DFT results

Ca2Pd3As (R-3m) was studied in DFT (r2SCAN), where its intraband plasma frequency equals 4.74 eV, its RMS Fermi velocity equals 6.42 ×10⁵ m/s, its ρ0 × λ equals 15.3 ×10⁻¹⁶ Ω m², its minimum plasma frequency equals 3.92 eV, its highest plasma frequency ωp in any direction equals 6.06 eV and its ρ0λ along the best axis equals 10.5 ×10⁻¹⁶ Ω m².
Sn2Pt3Rh (Pmc21, orthorhombic) was studied in DFT (r2SCAN), where its first-neighbor distance r(Rh–Sn) equals 2.65 Å and its first-neighbor distance r(Pt–Sn) equals 2.66 Å.
Within DFT (r2SCAN), Sc3Rh3Ge2Si (P-62m) is found to have a DOS at the Fermi level of 0.33 per eV per atom.
Within r²SCAN+rVV10, BaLaTe2 (R-3m) is found to have a first-neighbor distance r(La–Te) of 3.27 Å and a first-neighbor distance r(Ba–Te) of 3.45 Å.
Within DFT (r2SCAN), Sc2RhPt3Si4 (P-4m2) is found to have a mean imaginary part of the interband dielectric function from 800 to 2500 nm of 20.
Sn9TiO20 (C2/m, monoclinic) was studied in r²SCAN shifted to the HSE06 gap, where its n(0) equals 1.98, its ion-clamped dielectric constant equals 3.93, its n at 589 nm equals 2.03, its optical birefringence (λ → ∞) equals 0.104, its birefringence Δn at 589 nm equals 0.105 and its Abbe number (νd) equals 29.
TaCrSr2O6 (Fm-3m, cubic) was studied in r²SCAN with spin–orbit coupling, where its orbital magnetic moment of chromium with spins along c equals -0.034 Bohr magnetons and its mL(Cr) with spins along the a direction equals -0.034 Bohr magnetons.
Within DFT (r2SCAN), ZnRhLa3 (C2/m, monoclinic) is found to have an intraband plasma frequency of 2.23 eV, an RMS Fermi velocity of 2.75 ×10⁵ m/s, a ρ0 × λ of 29.5 ×10⁻¹⁶ Ω m², a minimum plasma frequency of 1.93 eV, a highest plasma frequency ωp in any direction of 2.62 eV and a ρ0λ along the best axis of 22.0 ×10⁻¹⁶ Ω m².
Within DFT (r2SCAN), Ti2C (dititanium carbide) (P-3m1, trigonal) is found to have a calculated energy gap of 0.00 eV.
Within DFT (r2SCAN), Rh9CoV2 (P4/mmm, tetragonal) is found to have a DOS at the Fermi level of 0.72 per eV per atom.
Pd2Ca3P4 (C2/m, monoclinic) was studied in DFT (r2SCAN), where its mean atomic volume equals 19.4 A^3/atom.
Within r²SCAN shifted to the HSE06 gap, MoSrON2 (Pmc21, orthorhombic) is found to have a n(0) of 2.90, an ion-clamped dielectric constant of 8.41, a n at 589 nm of 3.51, an optical birefringence (λ → ∞) of 0.778, a birefringence Δn at 589 nm of 2.069 and a direct optical absorption onset E_onset at 1 μm⁻¹ of 1.77 eV.
Within r²SCAN+U, CaVB2O6 (P-1, triclinic) is found to have an E_f of -2.82 eV per atom.
ordered Cs1.5K0.5Po (P-4m2, tetragonal) was studied in r²SCAN+rVV10, where its n-type DOS effective mass equals 0.30 m0, its conduction-band effective DOS at 300 K equals 4.1e+18 per cm³, its spacing of the two lowest CBs equals 0.82 eV, its valence-band hole effective mass equals 2.7 m0, its hole density-of-states effective mass equals 2.6 m0 and its valence-band effective DOS at 300 K equals 1e+20 per cm³.
Within r²SCAN+U, Ba3CrU2O9 (Cm) is found to have an E_f of -3.27 eV per atom.
Within DFT (r2SCAN), SrLi2SiS4 (I-42m, tetragonal) is found to have an average Bader volume of Li of 3.8 Å^3, an average Bader volume of Sr of 19.1 Å^3, an average Bader volume of Si of 5.5 Å^3 and an average Bader volume of S of 32.9 Å^3.
RuTa2Zr (Immm, orthorhombic) was studied in DFT (r2SCAN), where its N_4d(EF) of Zr in states/(eV·Zr atom) equals 0.41, its N_5d(EF) of Ta in states/(eV·Ta atom) equals 0.47 and its N_4d(EF) of Ru in states/(eV·Ru atom) equals 0.20.
NaGdS2O8 (P21/m, monoclinic) was studied in DFT (r2SCAN), where its number of 5d electrons per gadolinium atom in filled states equals 1.1, its centre of gravity of the occupied Gd 5d states with respect to the top of the valence band equals -4.06 eV, its number of 4f electrons per gadolinium atom in filled states equals 7.1, its centre of gravity of the occupied Gd 4f states with respect to the top of the valence band equals -2.72 eV, its number of 3p electrons per sulfur atom in filled states equals 1.2 and its centre of gravity of the occupied S 3p states with respect to the top of the valence band equals -6.24 eV.
AlCu3Y2Ge4 (P-4m2, tetragonal) was studied in DFT (r2SCAN), where its N_4d(EF) of Y in states/(eV·Y atom) equals 0.19, its N_3d(EF) of Cu in states/(eV·Cu atom) equals 0.043, its N_3p(EF) of Al in states/(eV·Al atom) equals 0.034, its N_4s(EF) of Ge in states/(eV·Ge atom) equals 0.020 and its N_4p(EF) of Ge in states/(eV·Ge atom) equals 0.11.
Within r²SCAN+U, MgNi2P2O8 (C2/c, monoclinic) is found to have a mean atomic volume of 10.8 A^3/atom.
Ti2ZnAl3 (Cmmm) was studied in DFT (r2SCAN), where its number of 3d electrons per titanium atom in filled states equals 3.1, its titanium 3d band centre (filled states only, Fermi level at zero) equals -1.60 eV, its number of 3d electrons per zinc atom in filled states equals 9.9, its zinc 3d band centre (filled states only, Fermi level at zero) equals -7.65 eV, its number of 3p electrons per aluminum atom in filled states equals 2.5 and its aluminum 3p band centre (filled states only, Fermi level at zero) equals -3.44 eV.
VF5 (vanadium pentafluoride) (Pnma, orthorhombic) was studied in r²SCAN+rVV10, where its average Bader volume of V equals 5.9 Å^3 and its average Bader volume of F equals 14.3 Å^3.
Within DFT (r2SCAN), AlIrRhHf (I-4m2, tetragonal) is found to have an average QTAIM charge of Hf of 1.78 e, an average QTAIM charge of Rh of -1.33 e, an average QTAIM charge of Ir of -2.25 e and an average QTAIM charge of Al of 1.79 e.
Within DFT (r2SCAN), Ag2YAsSe4 (P2/m, monoclinic) is found to have a single-crystal elastic constant C46 of -2.2 GPa.
Within DFT (r2SCAN), CdNa2SiS4 (I-4, tetragonal) is found to have a mean atomic volume of 24.1 A^3/atom.
ordered Sn2Se0.5S2.5 (C2/m, monoclinic) was studied in r²SCAN+rVV10, where its reflectivity at 450 nm equals 35 %, its reflectivity at 550 nm equals 34 %, its reflectivity at 633 nm equals 30 % and its reflectivity at 650 nm equals 29 %.
SrHClF2 (P21/m) was studied in DFT (r2SCAN), where its number of 1s electrons per hydrogen atom in filled states equals 0.3, its centre of gravity of the occupied H 1s states with respect to the top of the valence band equals -7.48 eV, its number of 3p electrons per chlorine atom in filled states equals 5.8, its centre of gravity of the occupied Cl 3p states with respect to the top of the valence band equals -1.08 eV, its number of 2p electrons per fluorine atom in filled states equals 5.7 and its centre of gravity of the occupied F 2p states with respect to the top of the valence band equals -3.72 eV.
Within DFT (r2SCAN), AgPt3Zr8 (P4/mmm, tetragonal) is found to have a number of 4d electrons per zirconium atom in filled states of 3.0, a zirconium 4d band centre (filled states only, Fermi level at zero) of -1.88 eV, a number of 5d electrons per platinum atom in filled states of 8.9, a platinum 5d band centre (filled states only, Fermi level at zero) of -4.05 eV, a number of 4d electrons per silver atom in filled states of 9.7 and a silver 4d band centre (filled states only, Fermi level at zero) of -5.35 eV.
PdIr2Ti3 (P4/mmm, tetragonal) was studied in DFT (r2SCAN), where its ε″ (interband, 3 eV) equals 19 and its ε″ (interband, 5 eV) equals 13.
Sr3AsI3 (P21/m) was studied in r²SCAN+rVV10, where its first-neighbor distance r(Sr–As) equals 3.05 Å and its first-neighbor distance r(Sr–I) equals 3.26 Å.
Within r²SCAN+rVV10, Cs2NaScSb2 (Ibam) is found to have a pressure coefficient of the band gap dE_g/dP of -9.7 meV/GPa, a calculated volumetric deformation potential of the energy gap of 0.20 eV, a calculated logarithmic volume derivative of the minimum direct bandgap of -0.10 eV and a bulk modulus (K) of 20.3 GPa.
Within DFT (r2SCAN), Pd3NiCo (P21/m, monoclinic) is found to have a first-neighbor distance r(Co–Ni) of 2.51 Å, a first-neighbor distance r(Ni–Pd) of 2.53 Å and a first-neighbor distance r(Co–Pd) of 2.58 Å.